DFT results

tetragonal MgY₂GeO₆ (P4/mmm)
functional: MACE-MPA-0 (machine-learned potential)
cell volume per atom: 11.1 Å^3/atom